First-principles data

orthorhombic MgHg2Se2S [Cmc21, orthorhombic], (100) surface by r2SCAN+rVV10 → χ (semilocal DFT) 5.14 eV, ionization potential (semilocal DFT) 5.96 eV
monoclinic Ca2OsSi2 [C2/m, monoclinic], (20-1) surface by r2SCAN → work function 2.4 eV
YbZn2 [Imma], (011) surface by r2SCAN → molecular CH4 adsorption energy (DFT, r2SCAN) -0.21 eV
cubic Nb6RhAu [Pm-3, cubic], (201) surface by r2SCAN → surface energy σ 2.6 J m-2
cubic Ti2C by r2SCAN → elongation of the Wulff polyhedron 1, flatness of the Wulff polyhedron 1, area fraction of the dominant facet family in the Wulff shape 69 %, Wulff-averaged surface energy 2.19 J m-2, 5 nm particle formation energy -0.504 eV/atom, sphericity Ψ of the equilibrium particle shape 0.90
monoclinic Nb3Mo7 [C2/m, monoclinic], (33-2) surface by r2SCAN+rVV10 → surface energy σ 3.4 J m-2
In3Al8BiSb12 [P1], (-411) surface by r2SCAN → surface energy σ 0.5 J m-2
orthorhombic BaCaZn [Cmcm, orthorhombic], (010) surface by r2SCAN+rVV10 → surface energy σ 0.3 J m-2
orthorhombic ZnZr6N4 [Cmcm, orthorhombic], interstitial Be (Be_i) by r2SCAN (remark: with one N atom pushed out of its site, with the framework broken) → binding energy of a single interstitial Be atom -2.89 eV
orthorhombic BaFe2O(PO4)2 [Pnma, orthorhombic] by r2SCAN+U → magnetic moment 0.0 Bohr magnetons per atom
orthorhombic CsBS2 [Immm, orthorhombic], (114) surface by r2SCAN (remark: perhaps lowered by a distortion) → surface energy σ 0.1 J m-2
orthorhombic BaCe2O4 [Pnma, orthorhombic], (001) surface by r2SCAN (remark: on (001), N next to Ba, H to Ba and O) → r2SCAN activation energy for dissociation of adsorbed NH3 0.52 eV, E_TS(NH3 dissociation, r²SCAN) -0.267 eV
tetragonal Ca2ZnSi2O7 [P-421m, tetragonal], compare: mixture by RPBE against the same mixture relaxed again → ΔE_RPBE vs. competing-phase mixture 14 meV per atom
triclinic CuNi3O6 [P-1, triclinic], (-121) surface by r2SCAN → work function 5.8 eV
CuMnO2 [C2/m] by r2SCAN+rVV10 → modulus of elasticity in shear 45 GPa, Young's modulus 122 GPa
Lu2SI2 [P-3m1] by r2SCAN+rVV10 → calculated band gap E_g 0.0 eV
tetragonal Al2GeTe [I-42d, tetragonal] by r2SCANh → formation energy per atom -0.3 eV/atom
monoclinic Mg4Ir2B3 [C2/m, monoclinic], (110) surface by r2SCAN → work function 3.1 eV
Ag2HgSiO4 [I-4] by HSE06 → calculated band gap E_g 0.6 eV
tetragonal Hf2TiN3 [I4/mmm, tetragonal], interstitial Be (Be_i) by r2SCAN → binding energy of a single interstitial Be atom -4.65 eV, effective volume of one added beryllium atom 8.2 Å³, total magnetic moment of the cell with one extra Be atom relative to the pristine cell 0.00 μ_B
triclinic NaTbP2S6 [P-1, triclinic] by HSE06 (remark: 4f levels left out) → calculated lowest direct bandgap 3.57 eV, calculated E_g^SOC 3.55 eV
orthorhombic LiAlSe2 [Pna21, orthorhombic], (001) surface by r2SCAN (remark: perhaps lowered by a distortion) → surface energy σ 0.6 J m-2
cubic Mg6MnO8 [Fm-3m, cubic] by r2SCAN → largest atom-resolved magnetic moment 2.55 μ_B, μ_0M_s 0.00 T, FM stabilisation energy against the most favourable competing order -3 meV per magnetic atom
monoclinic Lu12OsTa3O28 [C2, monoclinic] by r2SCAN → modulus of elasticity in shear 91 GPa, Young's modulus 230 GPa
monoclinic Ag16Hg8FeSn7Se8S24 [Cm, monoclinic] by r2SCAN+rVV10 → modulus of elasticity in shear 12 GPa, Young's modulus 33 GPa
Ni5Cu4 [P-3m1] by r2SCAN → modulus of elasticity in shear 81 GPa, Young's modulus 214 GPa
monoclinic Rb16Li7AgAl8H48 [C2/m, monoclinic] by r2SCANh → magnetic moment 0.0 Bohr magnetons per atom
monoclinic Ag2CdSiSeS3 [Cm, monoclinic] by r2SCAN → crystallographic density D_x 4.79 g/cm³, signed distance to the hull of all other phases (positive above) 25 meV per atom, cohesive energy of the solid 3.39 eV/atom
orthorhombic CsMgScTe3 [Cmcm, orthorhombic] by HSE06 → calculated band gap E_g 2.0 eV
monoclinic Sc30NS42 [Pm, monoclinic], no spin by r2SCAN → formation energy per atom -2.1 eV/atom
hexagonal Pr2Ir3Al [P63/mmc, hexagonal] by r2SCAN → crystallographic density D_x 12.96 g/cm³, signed distance to the hull of all other phases (positive above) -4 meV per atom, DOS at the Fermi level 0.40 per eV per atom
trigonal Fe4AlGe [P3m1, trigonal] by r2SCAN+rVV10 → cell volume per atom 12 Å3/atom